With hybrid DFT (HSE06), we obtain for a vacancy of Si in Si2N2O [Cmc21] (charge -3, spin 1/2, about C1 symmetry, nucleus: Si with 1 O at 1.63 Å and 3 N at 1.65 to 1.74 Å, 1.65 Å from the atom with the most spin) (remark: the isotropic part lacks core polarization) an isotropic ²⁹Si hyperfine coupling a of 30.6 MHz and an axial ²⁹Si hyperfine coupling b (A∥ = a + 2b) of -1.70 MHz.
With PBEsol at r²SCAN's lattice, we obtain for a complex of the H interstitial and Si-site Ga in zinc-blende Si0.5Ge0.5 [F-43m] (an ordered alloy, charge 0, Cs symmetry, local vibrational mode: the highest of 4 found about its light atoms, mainly a stretch of Ge-H) (remark: rough, as the stretch pulls hard on its neighbours) a harmonic wavenumber (64-site cell, one k-point) of 1885 cm-1.
Calculations on Pd on Si's site in 4H-SiC [P63mc] (on the 2b site with 4 C neighbours at a mean 1.89 Å, with the pure elements as reservoirs) with rev-vdW-DF2 with HSE06 band edges (remark: not checked against measurements) yield a formation energy with Fermi level in mid gap of 5.46 eV and a most stable charge with Fermi level in mid gap of 0.00 e.
With DFT (r2SCAN), we obtain for the Σ21 (541)[-111] symmetric tilt grain boundary in CsCl-type RuAl a radius of the largest interstitial hole, to the nearest nucleus of 2.08 Å.
With r²SCAN+rVV10, we obtain for wurtzite AlN with Zn on 16.7% of the cation sites and Ti on 16.7% of the cation sites ((0001) film at -2% biaxial strain, one quasi-random Al32Zn8Ti8N48 cell, single domain) a clamped-ion piezoelectric constant e33 of -0.82 C/m², an internal-strain part of the piezoelectric constant e33 of 1.92 C/m² and a clamped-ion elastic constant C33 of 460 GPa.
Calculations on Rh(C2H4)–acac bond cleavage in Rh(C2H4)(acac)*, leaving Rh(C2H4)* and acac*, on Rh(111) (acac: acetylacetonate) with rev-vdW-DF2 yield a Rh-O distance in the transition state (breaking bond) of 3.04 Å, a magnitude of the transition state's imaginary frequency (rigid slab) of 74 cm-1, a net Bader charge on the adsorbate in the transition state of -0.62 e and a zero-point correction to the forward barrier of -0.01 eV.
Calculations on Zr-site Ge in monoclinic O2Zr (charge +1, spin 1/2, about C1 symmetry, nucleus: O with 1 Ge at 1.88 Å and 2 Zr at 2.15 to 2.28 Å, 2.62 Å from the atom with the most spin) with hybrid DFT (HSE06) yield an isotropic ¹⁷O hyperfine coupling a of -3.23 MHz, an axial ¹⁷O hyperfine coupling b (A∥ = a + 2b) of -6.67 MHz, a quadrupole coupling eQVzz/h of ¹⁷O of -5.32 MHz, a field-gradient asymmetry η of 0.64, a net spin on the atom (in its Voronoi cell) of 0.035 electrons and a net s spin on the atom (in its PAW sphere) of 0.001 electrons.
Calculations on NH3* on Mo(110) with C5H5 preadsorbed at 1.7 nm⁻² (1.75 nm² cell) with rev-vdW-DF2 yield a net Bader charge on the adsorbate of 0.02 e, a work function change on adsorption of -0.27 eV and a highest harmonic wavenumber of the adsorbate of 3423 cm-1.
With DFT (PBEsol), we obtain for the copper (100) surface with a quarter of its top-layer atoms replaced by tantalum (remark: the added element's arrangement is assumed) a work function of 4.33 eV.
With LDA on r²SCAN geometries, we obtain for the intrinsic stacking fault on (111) in AlAs [F-43m] (under 3% tensile strain along the plane's normal, counting the work against that constant stress) (remark: not checked against measurements) a fault energy of 12.2 mJ/m².
Calculations on an isolated 0.61 nm thick (001) slab of AlTi [P4/mmm] (indices of the four-atom cell, 3 atomic layers, both faces Al-terminated, 300 K, current along [1-10]) with PBEsol on rescaled r²SCAN geometries (remark: not checked against measurements) yield a ballistic conductance per width of 4.18 G₀/nm, a ballistic conductance per cross-sectional area of 0.534 ×10¹⁵ S/m², a ratio to the bulk's ballistic conductance per area of 0.602 and a ratio to the bulk's conductivity (at the same constant relaxation time) of 0.525.
With HSE06 on r²SCAN geometries, we obtain for a Ga atom (bonded to 4 O; 3.72 Å from the defect) at an O vacancy holding one H (charge -1; as H on metal; the missing O was bonded to 1 In, 1 Ga and 1 Zn; nearest metals In at 2.0 Å, Zn at 2.0 Å, Ga at 2.0 Å, Ga at 3.0 Å and Zn at 3.7 Å) in amorphous InGaZnO4 of low density (4.75 g/cm³) (remark: such values missed their lab check; a learned potential made the glass; it may ionize in a larger cell; metals trap two of the electrons, and in HSE06 such forms are almost never as stable as charge +1) a quadrupole coupling C_Q of ⁷¹Ga of -14.3 MHz.